Computed values

| Compound | Symmetry | Case | Functional | Remark | Result |
|---|---|---|---|---|---|
| Ba$_{3}$MgAu$_{5}$ | Pmmn | element: Au | r2SCAN meta-GGA | - | ¹⁹⁷Au QS 3.46 mm/s |
| Mg$_{2}$CdZn$_{2}$S$_{5}$ | I$\bar{4}$m2 | - | r2SCAN meta-GGA | - | crystallographic density D$_{x}$ 3.44 g/cc; E$_{hull}$ (compound itself excluded from the hull) 25 meV/atom; crystal binding energy relative to isolated atoms 3.41 eV/atom |
| La$_{7}$Sc$_{8}$ThO$_{24}$ | P1 | - | r2SCAN meta-GGA | - | V/N 14 Å3/atom |
| PdPtS4 | P21/c | - | r²SCAN+rVV10 | - | crystallographic density D$_{x}$ 6.08 g/cc; E$_{hull}$ (compound itself excluded from the hull) 38 meV/atom; crystal binding energy relative to isolated atoms 4.17 eV/atom |
| Cs$_{4}$Li$_{4}$CrMo$_{3}$O$_{16}$(210) surface | P$\bar{4}$3m | spin-unpolarized | r²SCAN+rVV10 | perhaps lowered by a distortion | surface energy γ 0.5 J m-2 |
| CaWN$_{2}$(0001) surface | P6$_{3}$/mmc | - | r2SCAN meta-GGA | may be polar | surface energy γ 3.8 J m-2 |
| KB$_{4}$P$_{5}$ | P222$_{1}$ | - | r2SCAN meta-GGA | - | crystallographic density D$_{x}$ 2.77 g/cc; E$_{hull}$ (compound itself excluded from the hull) 77 meV/atom; crystal binding energy relative to isolated atoms 4.67 eV/atom |
| LaCu$_{3}$S$_{3}$ | R$\bar{3}$ | - | HSE06+D3 | - | calculated minimum direct energy gap 2.52 eV; calculated SOC-corrected band gap 2.10 eV; crystallographic density D$_{x}$ 5.59 g/cc; E$_{hull}$ (compound itself excluded from the hull) 33 meV/atom |